Computed values

formula & symmetry & system & theory & remark & result & experiment \\
\hline
In$_{3}$NPAs & P3m1, No. 156 & neutral P-on-N antisite defect ($\mathrm{P_{N}}$), supercell size: 24 atoms, reference: pure elements & MACE-MPA-0 (machine-learned potential) & - & defect formation enthalpy ΔH$_{f}$ -1.35 eV & - \\
NiAs-type CuSn & P6$_{3}$/mmc, No. 194 & (10$\bar{1}$0) facet, t$_{film}$ = 7.1 Å & DFT (LDA) & doubtful: it includes the strain energy of another functional's geometry & surface energy per unit area 1.02 J m-2 & - \\
ordered In$_{0.5}$Al$_{0.5}$N & R3m, No. 160 & C at the N position ($\mathrm{C_{N}}$) (next to 1 Al and 3 In), 1 out of 14 & PBE0 & - & calculated largest energy gap near the Fermi level 1.143 eV; calculated energy gap between occupied and unoccupied states 0.000 eV; total magnetic moment per cell 1 μ_B; maximum local spin moment 0.266 μ_B & In0.5Al0.5N (alloy, wurtzite, P63mc): optical gap 2.56 eV (film, sputtered on sapphire, degenerate n-type 10^20-10^21 cm-3, Burstein-Moss shifted) \\
NiAg2Al3 & P4/mmm & neutral H interstitial, 24-atom cell & DFT-PBE & - & largest host-atom relaxation distance 0.134 Å & - \\
AlAgLi$_{2}$ & F$\bar{4}$3m, No. 216 & Pb at the Al position ($\mathrm{Pb_{Al}}$), 1 out of 8 & DFT (LDA) & - & N(E) within ~0.4 eV of E$_{F}$ 0.319 states/eV per atom & - \\
Hf$_{2}$CSi & Pmn2$_{1}$, No. 31 & - & DFT-PBEsol & - & N(E) within ~0.4 eV of E$_{F}$ 0.453 states/eV per atom & - \\
SiC & Pmma, No. 51 & (100) facet, t$_{film}$ = 7.5 Å & DFT (r2SCAN) & - & surface energy per unit area 1.84 J m-2 & SiC (phase not stated): mean surface energy 2.8 J/m² (ceramic) \\
ordered LaMg$_{0.75}$Zn$_{0.25}$ & Im$\bar{3}$m, No. 229 & - & DFT-PBE & - & density 4.809 g cm⁻³; mean NN distance 3.389 Å; length of lattice vector a 7.825 Å; avg. distance from Zn to its 8 NNs 3.389 Å; avg. distance from Mg to its 8 NNs 3.389 Å & - \\
TlYS2 & R-3m & neutral S vacancy, 28-atom cell, from the pure elements & DFT (r2SCAN) & - & defect formation enthalpy ΔH$_{f}$ 4.21 eV & - \\
AgLi$_{2}$Ge & Fm$\bar{3}$m, No. 225 & (110) facet, t$_{film}$ = 4.4 Å & DFT (LDA) & - & work function 3.08 eV & - \\
Cd$_{2}$ZnCaO$_{4}$ & P$\bar{4}$2m, No. 111 & - & DFT (LDA) & - & harmonic mean of the directional hole effective masses 2.284 m0; alloy formation enthalpy from the P$\bar{4}$3m parent compounds ZnCd$_{3}$O$_{4}$ and Ca$_{3}$ZnO$_{4}$ -21.87 meV/atom & - \\
NiPdMn$_{2}$ & - & (110) film, roughly 8 angstroms thick, using the ordered phase's crystallographic axes, outermost manganese atoms replaced by cobalt & DFT (r2SCAN) & - & calculated bandgap energy 0.00 eV & - \\